An In atom (bonded to 5 O; 3.95 Å from the defect) at interstitial H (charge -1; as a hydroxyl; nearest metals Zn at 2.6 Å, In at 2.9 Å, In at 2.9 Å, Ga at 3.0 Å and In at 3.1 Å) in amorphous In-Ga-Zn oxide (In:Ga:Zn = 3:1:1) was studied in r²SCAN (remark: not checked against measurements; a learned potential made the glass; it may ionize in a larger cell; metals trap two of the electrons, and in HSE06 such forms are almost never as stable as charge +1; without the cell's charged background, about 0.2 eV higher per unit of positive charge; with the core hole its sign may differ), where its In 1s binding energy shift in the initial-state approximation, relative to the In mean in the pristine film equals -0.35 eV and its initial-state In 1s core-level binding energy shift relative to the same atom in the defect-free structure equals 0.03 eV.
Within r2SCAN+rVV10, Na/F co-doped SrHfO₃ perovskite (1 Na replacing Sr and 1 F replacing O per 8 f.u.) (most stable configuration found, stress-free, Pm symmetry) (remark: not checked against measurements) is found to have a largest O displacement magnitude u_max from ideal positions of 0.51 Å and a largest F displacement magnitude u_max from ideal positions of 0.54 Å.